Rh (rhodium metal) (Fm-3m, cubic), adsorbed C* on the (111) facet, unreconstructed vicinal (332), close-packed B-type steps (triangular microfacet), terrace width 12.3 Å, one C per 8.0 Å of step length, C in an fcc site at the step, bound to 2 step-edge and 1 terrace Rh by DFT (PBEsol) (remark: not checked against measurements; on a coarse k-mesh; may be a saddle) → energy above its best site at the step 0.59 eV
Co (cobalt) (Fm-3m, cubic), adsorbed H* on the (111) facet, bulk-terminated stepped (332) surface, B-type close-packed step with a triangular microfacet, 11.3 Å terraces, H at the step, one per 7.3 Å of step length, coordinated to 2 Co at the step foot, 1 on the terrace and 1 at the step edge by DFT (PBEsol) (remark: not checked against measurements; on a coarse k-mesh; may be a saddle) → energy above its best site at the step 0.24 eV